Simulation summary

formula & space group & system & theory & remark & result \\
\hline
Ta(110) with 0.8 Cl per nm² on its terrace & - & etch step *Ta + *Cl → TaCl(g) (the Ta is an adatom, and takes Cl from the terrace), 1.23 nm² cell & rev-vdW-DF2//r²SCAN+rVV10 & not checked against measurements; a higher saddle may lie on the way; its electronic state is in doubt; the open-shell product is less sure & E_a,overall (largest rise from any state to a later one, incl. desorption) 7.04 eV \\
corundum (Al₂O₃) & - & Hf–Ga complex (Hf_Al–Ga_Al), charge 0, spin 1/2, about C3 symmetry, nucleus: O with 4 Al at 1.86 to 1.99 Å, 4.95 Å from the atom with the most spin, mean of 3 alike & r²SCAN on HSE06 geometries & this charge is never the stable one & ¹⁷O quadrupole coupling constant 3.01 MHz; Voronoi spin population of the atom 0.004 electrons \\
cubic Y₂O₃ & #206 & O–Ge complex (Oᵢ–Ge_Y), charge +2, spin 1/2, on the Y site with 6 O at a mean 2.28 Å, about C1 symmetry, nucleus: Y with 6 O at 2.20 to 2.46 Å, 2.35 Å from the atom with the most spin & PBEsol on HSE06 geometries & - & Voronoi spin population of the atom -0.004 electrons \\
one Co atom on an otherwise adsorbate-free monoclinic WO₃(001) slab & - & not reacted with the substrate & HSE06+D3(BJ)//r²SCAN+rVV10 & the same calculation in r2SCAN+rVV10 missed its lab check; may include a change of the surface itself; an atom lies within the surface & −E_ads, relative to the free atom (positive for stable adsorption) 3.49 eV \\
bare Ru(0001) slab & - & one impact of a neutral 50 eV Ar atom, 0° off-normal, 0 K slab, initial line of flight 1.49 and 1.54 Å from two Ru atoms of the top layer, depth z positive into the slab from the outermost host atom & r²SCAN molecular dynamics & one trajectory, not a mean & potential energy change at 0.8 fs -0.03 eV; potential energy change at 5 fs 0.01 eV; potential energy change at 9.2 fs 0.37 eV; potential energy change at 13.4 fs 1.82 eV; potential energy change at 17.8 fs 7.45 eV; potential energy change at 22.7 fs 21.23 eV \\
MoSi₂ & #139 & freestanding 2.94-nm-thick (110)-oriented thin film, 13 atomic layers thick, top surface covered by an ordered hydrogen overlayer at 5.6 atoms nm⁻², T = 300 K, current ∥ [1-1-1] & DFT-r2SCAN & not checked against measurements & conductance per unit width in the ballistic limit (Fermi energy shifted by -0.2 eV) 8.47 G₀/nm; conductance per unit width in the ballistic limit (Fermi energy shifted by -0.1 eV) 7.59 G₀/nm; conductance per unit width in the ballistic limit (Fermi energy shifted by +0.1 eV) 7.95 G₀/nm; conductance per unit width in the ballistic limit (Fermi energy shifted by +0.2 eV) 7.79 G₀/nm \\
reaction Co(iPr-amd)2* → Co(CH3CH(CH2)NC(CH3)NCH(CH3)CH3)(iPr-amd)* + H* on Co/Si-terminated CoSi(100) precovered with 3.8 I per nm² & - & 1.56 nm² cell, iPr-amd: N,N'-diisopropylacetamidinate & optB88-vdW//rev-vdW-DF2 & the same calculation in rev-vdW-DF2 missed its lab check on clean surfaces' barriers; the barrier may be too high, as the path starts above the reactants' lowest state; the search may have missed a lower arrangement of the layer; any barrier to entering the layer is left out & E_TS − E(gas-phase reactant) -1.36 eV \\
MoS2 & - & recoiling Mo atom, 2H polytype, bonded to 6 S, 150-atom cell at 0 K, at r2SCAN+rVV10's lattice, kicked about 3° off the line of one of its bonds, away from that neighbour, 42° from pointing at a bonded neighbour, 47° from the c axis, on a line that passes 1.3 Å from the S atom 3.8 Å ahead, one trajectory after a recoil of 27.1 eV & DFT-r2SCAN & not checked against measurements & stored energy of the relaxed damage 8.77 eV \\